Simulation summary

We ran DFT-HSE06 on In4Al2AsPSb4 (C2) and found that its volume is 30.2 Å³/atom. We ran r2SCAN+rVV10 on BaNbP2O8 (C2/m) (uniaxial [100] strain of +1.5%) (remark: doubtful: a missing or small moment may come from starting with too little spin, or none) and found that its calculated band gap is 0.00 eV.